Computed values

According to a search for hops corrected in HSE06 (with a learned potential, which alone relaxed some or all structures), Li3VO4 (I-43m) (remark: here with no correction for the supercell's size) has a HSE06-calculated migration energy Em for 3D diffusion of H_i of 0.79 eV. According to a learned potential, on slabs that it relaxed and DFT didn't, BaLa₂ZnO₅ (barium lanthanum zinc oxide) (No. 140) (face: (0 0 1)) has an average surface energy of the equilibrium crystal shape from slabs relaxed with a machine-learned potential rather than DFT of 1.20 J/m^2, an area fraction of the dominant facet family in the Wulff shape (MLIP-relaxed slabs, no DFT relaxation) of 27 %, a Wulff shape flatness (MLIP-relaxed slabs, no DFT relaxation) of 1.03, an equilibrium morphology elongation (slabs optimised with an ML potential, not with DFT) of 1, an ECS sphericity from MLFF-relaxed slabs without DFT relaxation of 0.96 and a relative area of the {001} form in the equilibrium morphology (slabs optimised with a machine-learning force field, not by DFT) of 0.00 %. At the r²SCAN level, the (112) face of Sc-Fe-Ru-Al compound Sc₂FeRu₂Al (No. 63) shows a work function Φ of 3.53 eV. According to r²SCAN, the (100) face of Ta₂Co₂AlGe (tantalum cobalt aluminum germanide) (No. 115) has an E_surf of 2.43 J/m^2. At the r²SCAN level, the Pt-Al compound Pt₅Al (No. 189) shows an E_form of -0.40 eV atom⁻¹. According to r2SCAN+rVV10, Cs₁₂O₃Te₂ (No. 166) has an area-normalized exfoliation energy of 11.4 meV/Å². At the r2SCAN+U level, HoMn₂O₄ (holmium manganese oxide) (No. 10) shows a mass density of 6.35 g cm⁻³ and a decomposition energy (negative if stable) of 38 meV/atom. At the r²SCAN level, Mn₂Be₆Si (manganese beryllium silicide) (No. 164) shows a mass density of 3.99 g cm⁻³, a decomposition energy (negative if stable) of 32 meV/atom, a cohesive energy (E_coh) of 3.93 eV atom⁻¹ and a N(EF) of 0.04 per eV per atom. At the HSE level, Hg₈Cd₇PdO₁₆ (mercury cadmium palladium oxide) (No. 14) (no spin) shows a calculated bandgap of 1.37 eV. According to HSE, La2SnTe (R-3m) has a calculated bandgap of 0.00 eV. At the HSEsol level, thiogallate-type CdAl₂S₄ shows a total magnetic moment per atom of 0.00 μB/atom. At the HSE level, InAs₂O₆ (No. 173) shows an atomic volume of 14.8 Å^3/atom. At the r²SCAN level, the ordered In₀.₇₅Al₁.₂₅O₃(100) surface (No. 230) (remark: may be polar) shows an E_surf of 2.03 J/m^2. According to r²SCAN, KNi₄As₂ (potassium nickel arsenide) (No. 166) has an atomic volume of 16.4 Å^3/atom. According to py-sc-fermi, on r2SCAN's energies with HSE06's band edges, α-Bi₂Sn₂O₇ (No. 9) (put: donor, on: anion, density: saturated, kelvin: 300, level: hse06-edges) (remark: or more) has a depth of EF below the CBM at room temperature of 0.90 eV. At the r²SCAN level, HfGeO₃ (No. 148) shows a total magnetic moment per atom of 0.00 μB/atom. According to r2SCAN+rVV10, Sr2BeSb2 (P42/mcm) has a mass density of 4.78 g cm⁻³, a decomposition energy (negative if stable) of 45 meV/atom and a cohesive energy (E_coh) of 3.56 eV atom⁻¹. According to r²SCAN, SrMnO4 (P21/c) (remark: the magnetic order is undecided) has a largest atomic magnetic moment of 0.77 Bohr magnetons, a magnetisation μ0M of 0.14 T and a magnetic energy difference ΔE = E_other − EFM (lowest-energy other order) of 2 meV per magnetic atom. According to r²SCAN, Tl₂Al(BO₃)₃ (No. 15) has a r2SCAN high-frequency relative permittivity of 4.05. According to r2SCAN+U+rVV10, ThPo2 (P-3m1) has a mass density of 8.55 g cm⁻³ and a decomposition energy (negative if stable) of 53 meV/atom. According to r²SCAN, the (100) face of Zn₄Ta₂O₉ (zinc tantalum oxide) (No. 60) has an E_surf of 0.92 J/m^2. At the evGW0 from r2SCAN level, BeGa₂GeAs₄ (No. 121) shows a lowest direct quasiparticle bandgap at the evGW₀ level of 1.92 eV. At the HSE level, RaMo6O12 (C2/m) shows a mass density of 6.00 g cm⁻³ and a decomposition energy (negative if stable) of 182 meV/atom. At the r2SCAN+rVV10 level, the Bi₂B₃Br₃(112) surface (No. 140) shows an E_surf of 0.12 J/m^2.